Simulation summary

Crystal	Space group	System	Theory	Remark	Result
MgZnSe2	P63mc	(10-10) surface, 3.5 Å film	vdW-DF-cx	-	E_vac − E_CBM 3.12 eV
InGaNAs	P3m1	Sn substituting for As (Sn_As) (4-fold site), 1 in 8	PBEsol	-	mean density of states in a window of roughly ±0.4 eV centred on EF 0.143 states/eV per atom
BaSrTi2Te6	P-6m2	-	PBE	-	volume 31.8 Å³/atom
La2Pt3Pd3	P-4m2	neutral Pd vacancy defect (Vac_Pd) (next to 4 La, 4 Pd and 4 Pt), 32-atom cell, from the pure elements	PET-OMat-S (machine-learned potential)	-	defect formation energy 1.15 eV
B31 nickel monosilicide	-	(001) slab, 8.3 Å film	PBEsol	-	nearest-neighbor distance averaged over all atoms 2.251 Å; film thickness measured between the outermost atomic centers 6.725 Å; minimum interatomic distance 2.211 Å
ordered CdS0.6Se0.4	R3m	(11-20) slab, 8.5 Å film	MS2	-	valence band maximum below the vacuum level 6.07 eV
Sn4Se5S3	Cm	-	HSE06@PBE	-	computed Eg 1.02 eV
silver carbonate	P21/m	(001) slab, 14.8 Å film	HSE06@PBE	-	valence band maximum below the vacuum level 7.31 eV
rutile nickel fluoride	P42/mnm	neutral Ni vacancy defect (Vac_Ni), 24-atom cell	PBEsol	-	total spin moment ms of the cell 2.098 μB; max. atomic spin moment ms 1.621 μB
HgZnSSe	P3m1	(11-20) slab, 6.1 Å film	PBEsol	-	E_vac − E_CBM 4.22 eV
NiSi2	-	(111) film, about 9 Å thick, with Cu for the outermost Si	PBEsol	-	nearest-neighbor distance averaged over all atoms 2.242 Å; distance from a substituent to the closest unsubstituted atom of the slab 2.329 Å
NiRuSi4	P4/mmm	-	PBEsol	doubtful: the cell and its end members may not have kept one structure	formation energy referenced to the Fm-3m phases of NiSi2 and RuSi2 -55.96 meV/atom
CoCuSn2	P-3m1	(10-10) slab, 13.8 Å film	PBE	doubtful: it includes the strain energy of another functional's geometry	specific surface energy 1.02 J/m2
ZrTiN	Cmmm	(010) slab, 11.5 Å film	LDA	-	mean density of states in a window of roughly ±0.2 eV centred on EF 0.905 states/eV per atom
InGaSSe	P3m1	Pb substituting for Ga (Pb_Ga) (next to 1 Ga and 3 S), 1 in 8	PBE+D3(BJ)	doubtful: the moment doesn't fit the electron count, so bands are partly filled on this k-mesh	total spin moment ms of the cell 0.667 μB; max. atomic spin moment ms 0.099 μB
Fe2PtNi	Pmmm	(110) slab, 4.2 Å film	PBEsol	-	work function Φ 4.97 eV
Ga4N3P	P3m1	Si substituting for P (Si_P), 1 in 4	PBE	-	unit cell dimension a 3.347 Å; length of lattice vector c 11.36 Å; average distance from the dopant site to its 4 nearest neighbors 2.323 Å; relative change in mean atomic volume -0.053 %
ordered Ga0.5Al0.5N	P3m1	P substituting for N (P_N) (next to 3 Al and 1 Ga), 1 in 18	r2SCAN	doubtful: it includes the strain energy of another functional's geometry	substitutional energy 3.54 eV
ordered ZnS0.5Se0.5	P3m1	(11-20) slab, 3.9 Å film	LDA	-	specific surface energy 0.46 J/m2
Sn3Se2Te	P-3m1	(11-20) slab, 6.5 Å film	revTPSS	-	computed Eg 0.00 eV
Nb2WMo2	C2/m	(110) slab, 12.7 Å film	PBEsol	-	nearest-neighbor distance averaged over all atoms 2.651 Å; film thickness measured between the outermost atomic centers 11.45 Å; minimum interatomic distance 2.527 Å
cadmium antimonide	Pbca	(010) slab, 8.3 Å film	HSE06	-	valence band maximum below the vacuum level 4.85 eV
SnGeSi4	P-1	neutral Sn vacancy defect (Vac_Sn), 36-atom cell, from the pure elements	PET-OMAD-S (machine-learned potential)	-	defect formation energy 3.03 eV
InGa2P2As	P3m1	Se substituting for P (next to 3 Ga and 1 In), 1 in 8	PET-OMat-S (machine-learned potential)	-	substitutional energy -0.08 eV